Task: estimate the DFT (r2SCAN) result for Cd4N6ICl (C2).
Answer: ⟨d⟩ from the N site to its 2 NNs 1.463 Å